MACE-MPA-0 (machine-learned potential) run on Al2 Ni1 Ta1 [I4/mmm, no. 139] (remark: doubtful: it relaxed to a cell whose proportions differ from the given one's by over 8%) finished: longitudinal speed of sound in a polycrystal = 4.588 km/s, transverse speed of sound in a polycrystal = 1.602 km/s, elastic Debye temperature = 223.9 K